## orthorhombic NbTa₄Mo₄ (Imm2, #44)
BEEF-vdW results
formation energy: -0.15 eV/atom

## tetragonal RhPt₂Al₃ (P4/mmm, #123)
PET-OMAD-S (machine-learned potential) results
formation energy: -0.99 eV/atom

## tetragonal MgRh₄Ge₆ (I-42m, #121)
HSE results
remark: doubtful: it includes the strain energy of another functional's geometry
formation energy: -0.61 eV/atom

## ZnCdSn2S2Cl4 (C2/m)
r2SCAN+rVV10 results
formation energy: -1.07 eV/atom

## rhombohedral Ca₂Ir₃Rh (R-3m, #166)
PET-MAD-S 1.6 (machine-learned potential) results
formation energy: -0.51 eV/atom

## trigonal In₆As₅P (P31m, #157)
GGA-PBEsol results
formation energy: -0.19 eV/atom

## Mg5ZnGa4 (P4/mmm)
r²SCAN results
formation energy: -0.10 eV/atom

## hexagonal ordered ScTe₀.₅S₀.₅ (P6₃/mmc, #194)
r²SCAN results
formation energy: -1.79 eV/atom

## tetragonal CaZrP (P4/nmm, #129)
PET-OMat-S (machine-learned potential) results
formation energy: -0.95 eV/atom

## tetragonal Ca₃Y (P4/nmm, #129)
GGA-PBEsol results
formation energy: 0.03 eV/atom

## Ag7Cu3 (P4/mmm)
HSE results
remark: doubtful: it includes the strain energy of another functional's geometry
formation energy: 0.03 eV/atom

## tetragonal NpPd₂Si₂ (I4/mmm, #139)
r2SCAN-L results
remark: not the ground state; doubtful: it includes the strain energy of another functional's geometry
formation energy: -0.68 eV/atom

## tetragonal AuAg₂Sn (I-4m2, #119)
MS-PBEl results
remark: doubtful: it includes the strain energy of another functional's geometry
formation energy: -0.08 eV/atom

## rhombohedral Sc₄Ir₃Ag (R-3m, #166)
GGA-PBEsol results
formation energy: -0.83 eV/atom

## tetragonal Ir₂Zn₂B (P4/mbm, #127)
PET-OMat-S (machine-learned potential) results
formation energy: -0.24 eV/atom

## orthorhombic Ba₂Sr₂TiCoO₈ (Amm2, #38)
GGA-PBEsol results
formation energy: -2.63 eV/atom

## orthorhombic TlCdBr₃ (Pnma, #62)
SG4 results
remark: doubtful: it includes the strain energy of another functional's geometry
formation energy: -0.88 eV/atom

## monoclinic Nb₂W₄PtAl (Pm, #6)
BEEF-vdW results
formation energy: -0.10 eV/atom

## hexagonal Ti₆CuGa₂ (P-62m, #189)
HSE results
remark: doubtful: it includes the strain energy of another functional's geometry
formation energy: -0.25 eV/atom

## monoclinic BiTeO₃I (P2₁/c, #14)
r2SCAN+D3(BJ) results
formation energy: -1.15 eV/atom

## IrPt2B2 (C2/m)
r²SCAN results
formation energy: -0.20 eV/atom

## rhombohedral Ca₂NiCu (R3m, #160)
MACE-MPA-0 (machine-learned potential) results
formation energy: -0.13 eV/atom

## orthorhombic In₃BiS₂SeTe₃ (Imm2, #44)
r²SCAN results
formation energy: -0.25 eV/atom

## rhombohedral NaGdSe₂ (R-3m, #166)
HSE results
remark: doubtful: it includes the strain energy of another functional's geometry
formation energy: -1.88 eV/atom

## triclinic Mg₆InBi₅ (P-1, #2)
r²SCAN results
formation energy: -0.14 eV/atom

## tetragonal BaScAs (P4/nmm, #129)
BEEF-vdW results
remark: doubtful: it includes the strain energy of another functional's geometry
formation energy: -0.92 eV/atom

## cubic Li₄V₄Os₄Sn₃Pb (P-43m, #215)
LDA results
remark: doubtful: it includes the strain energy of another functional's geometry
formation energy: -0.10 eV/atom

## tetragonal PdAuSn₄ (P4/mmm, #123)
GGA-PBEsol results
formation energy: -0.29 eV/atom

## triclinic Ca₁₀N₄SeS₃ (P1, #1)
GGA-PBEsol results
formation energy: -1.40 eV/atom

## rhombohedral ordered Mg₀.₂₅Hg₀.₇₅Te (R3m, #160)
r2SCAN+D3(BJ)-ATM+SOC results
remark: doubtful: it includes the strain energy of another functional's geometry
formation energy: -0.41 eV/atom

## RbAgI2 (I-4m2)
r2SCAN-L results
remark: doubtful: it includes the strain energy of another functional's geometry
formation energy: -1.09 eV/atom

## monoclinic AgBrCl (Cm, #8), sheet, number of layers: 1
optB86b-vdW results
remark: doubtful: it includes the strain energy of another functional's geometry
formation energy: -0.40 eV/atom